| Compound | Symmetry | Case | Theory | Remark | Result |
|---|---|---|---|---|---|
| YbCuSb | P63/mmc | - | r2SCAN + spin-orbit coupling | The undoped crystal's own electrons and holes change the coefficient by 10 μV/K or more up to 10²¹ per cm³ at 300 K, up to 10²¹ at 600 K and up to 10²¹ at 900 K, and the second set's often at heavier doping and lower temperature too. Those values, of which some even have their sign reversed, hang on the overlap, and on giving electrons and holes the same relaxation time. r2SCAN can close a real gap | Seebeck coefficient α at 300 K without doping -53 uV/K; Seebeck coefficient α at 600 K without doping -71 uV/K; Seebeck coefficient α at 900 K without doping -80 uV/K |
| Cd3Se2S | Cc, monoclinic | - | r²SCAN | signs depend on the cell's orientation | SHG tensor component d33 -30.0 pm/V; SHG tensor component d12 -21.1 pm/V; SHG tensor component d11 21.0 pm/V; SHG tensor component d32 15.1 pm/V; SHG tensor component d31 15.0 pm/V; SHG tensor component d13 -0.06 pm/V |
| Ba2AuAs | Fm-3m, cubic | - | HSE06 + spin-orbit coupling | - | intrinsic S at T = 600 K (DOS scattering model) -550 uV/K; intrinsic S at T = 900 K (DOS scattering model) -386 uV/K |
| BaGa2O3S | Imm2, orthorhombic | at 300 K | r²SCAN | - | third-order force as a percentage of the second-order force for classical thermal displacements 18; percentage contribution of four-phonon processes to the scattering of heat-carrying phonons 18; 100 × κ_C/(κ_P + κ_C) 20 |
| Th2N2Te | I4/mmm, tetragonal | - | r2SCAN + spin-orbit coupling | - | intrinsic a-axis thermopower at 900 K 587 uV/K; intrinsic S_cc(900 K) 814 uV/K |
| β-tungsten monoboride | Cmcm, orthorhombic | - | r²SCAN | - | phonon free energy F_ph(50 K) 68 meV/atom; phonon free energy F_ph(100 K) 66 meV/atom; phonon free energy F_ph(200 K) 56 meV/atom; phonon free energy F_ph(298 K) 39 meV/atom; phonon free energy F_ph(600 K) -49 meV/atom; phonon free energy F_ph(1000 K) -222 meV/atom |
| RbH2PO4·H2O | P2_1/c, monoclinic | p-type conduction | HSE06 + spin-orbit coupling | The holes are so heavy that they may hop rather than move in bands, which the calculation assumes | thermopower at 300 K for a doping level of 1e+18 cm⁻³ 798 uV/K; thermopower at 300 K for a doping level of 1e+19 cm⁻³ 600 uV/K; thermopower at 300 K for a doping level of 1e+20 cm⁻³ 402 uV/K; thermopower at 300 K for a doping level of 1e+21 cm⁻³ 204 uV/K |
| CoSiF6 (cobalt hexafluorosilicate) | R-3, rhombohedral | - | r2SCAN+U and HSE06 | - | ε_s 4.9 |